Simulation summary

Task: estimate the HSE06-D3(BJ)//r2SCAN+rVV10 result for the etch step CF3I(g) → CF3 (on 2 Mg and 1 O) + I (on 2 Mg) (CF3I breaking its C-I bond) on bare MgO(100) (1.41 nm² cell).
Answer: calculated electronic gap of the starting thin slab model, counting surface states 4.87 eV, highest occupied level of the slab relative to the vacuum level before reaction -6.11 eV, slab LUMO energy vs. vacuum before the reaction step -1.24 eV, calculated energy gap E_g of the thin slab with its surface states at the transition state 2.07 eV and calculated electronic gap of the thin slab model with surface-bound products, counting surface states 3.25 eV

Q: What does HSE06-D3(BJ)//r2SCAN+rVV10 give for the etch step (*C)3SiF + H(g) → (*C)2SiHF + *C• (H• breaking the Si-C back bond, from the Si side) on 4H-SiC(0001) with a monolayer of F (one on each outermost Si atom) (0.98 nm² cell) (remark: on the hexagonally stacked one of this polytype's two terraces)?
A: The calculated electronic gap of the starting thin slab model, counting surface states is 3.38 eV, the highest occupied level of the slab relative to the vacuum level before reaction is -9.10 eV, the slab LUMO energy vs. vacuum before the reaction step is -5.72 eV, the calculated energy gap E_g of the thin slab with its surface states at the transition state is 2.23 eV and the calculated electronic gap of the thin slab model with surface-bound products, counting surface states is 2.26 eV.

Task: estimate the HSE06-D3(BJ)//r2SCAN+rVV10 result for the etch step (*Si)2(*SiBr)SiBr + H2O(g) → (*Si)2SiBr(OH) + *SiHBr (H2O breaking the Si-Si dimer bond) on Si(100)-(2×1), with one Br on each dimer atom (1.18 nm² cell) (remark: its k-points omit Γ, so the gap may be too wide).
Answer: calculated electronic gap of the starting thin slab model, counting surface states 1.93 eV, highest occupied level of the slab relative to the vacuum level before reaction -6.26 eV, slab LUMO energy vs. vacuum before the reaction step -4.33 eV, calculated energy gap E_g of the thin slab with its surface states at the transition state 1.88 eV and calculated electronic gap of the thin slab model with surface-bound products, counting surface states 1.96 eV

Task: estimate the HSE06-D3(BJ)//r2SCAN+rVV10 result for the etch step (*Si)GeH3 → *SiH + GeH2(g) (GeH2 leaving; once the site has reacted with 2 H2) on H/Si0.5Ge0.5(100)-(2×1) at a coverage of one H on each dimer atom (at the Ge that starts bonded to H at 1.53, H at 1.53, H at 1.54 and Si at 2.39 Å, whose 1.53 Å bond breaks, whose 2.39 Å bond breaks, 1.22 nm² cell) (remark: its k-points omit Γ, so the gap may be too wide; one random arrangement of the alloy).
Answer: calculated electronic gap of the starting thin slab model, counting surface states 2.19 eV, highest occupied level of the slab relative to the vacuum level before reaction -5.31 eV and slab LUMO energy vs. vacuum before the reaction step -3.12 eV

Q: What does HSE06-D3(BJ)//r2SCAN+rVV10 give for the etch step (*NH)(*O)2SiF + H2O(g) → (*NH)(*O)SiF(OH) + *OH (H2O breaking the Si-O back bond; NH in place of one of the site's O neighbours) on α-cristobalite SiO2(101) with 4.9 single silanols per nm² (1.63 nm² cell)?
A: The calculated electronic gap of the starting thin slab model, counting surface states is 6.91 eV, the highest occupied level of the slab relative to the vacuum level before reaction is -8.25 eV, the slab LUMO energy vs. vacuum before the reaction step is -1.34 eV, the calculated energy gap E_g of the thin slab with its surface states at the transition state is 6.63 eV and the calculated electronic gap of the thin slab model with surface-bound products, counting surface states is 6.76 eV.

Q: What does HSE06-D3(BJ)//r2SCAN+rVV10 give for the reaction MoO2Cl2 → MoO2Cl* + Cl* (dissociative adsorption) on bare a-HfO2 (1.19 nm² cell) (remark: one patch of a glass that a learned potential made)?
A: The calculated E_gap (thin slab, incl. surface states, before reaction) is 5.28 eV, the highest occupied level of the slab relative to the vacuum level before the reaction is -7.80 eV, the energy of the slab's lowest unoccupied state relative to the vacuum level before reaction is -2.52 eV and the calculated E_gap (thin slab, incl. surface states, products adsorbed) is 3.95 eV.

Q: What does HSE06-D3(BJ)//r2SCAN+rVV10 give for the etch step (*N)3SiF + CHF3(g) → (*N)2SiF2 + *N(CHF2) (CHF3 breaking the Si-N back bond) on amorphous Si3N4 with 4.3 F and 4.3 NH per nm² (at the Si that starts bonded to F at 1.58, N at 1.73, N at 1.77 and N at 1.80 Å, whose 1.73 Å bond breaks, 1.16 nm² cell) (remark: its edge-sharing tetrahedra may be unusually reactive; one patch of a glass that a learned potential made; one site of one small amorphous model; the surface is metastable, as it has a lower form)?
A: The calculated electronic gap of the thin slab model with surface-bound products, counting surface states is 4.87 eV.

Q: What does HSE06-D3(BJ)//r2SCAN+rVV10 give for the etch step *GaBr + *O + HBr(g) → *GaBr-Br + *O-H (HBr splitting its H-Br bond; once the site has reacted with 1 HBr) on bare a-InGaZnO4 (at a site with one Ga that starts bonded to O at 1.83, O at 1.86, O at 1.87 and Br at 2.28 Å, 1.16 nm² cell) (remark: one patch of a glass that a learned potential made)?
A: The calculated electronic gap of the starting thin slab model, counting surface states is 2.85 eV, the highest occupied level of the slab relative to the vacuum level before reaction is -8.16 eV and the slab LUMO energy vs. vacuum before the reaction step is -5.31 eV.